Computed values

Mg2InSbN4 (Pmn21), Ag substituting for Mg, 1 in 16 by r²SCAN => lattice constant a 6.827 Å, lattice constant b 5.975 Å, lattice constant c 5.501 Å, mean distance from the doped site to its 4 nearest neighbours 2.255 Å, change in volume per atom 0.732 %
rhombohedral FrOsF₆ (R3̄, #148) by GGA-PBEsol => lattice constant a 8.081 Å, lattice constant c 8.190 Å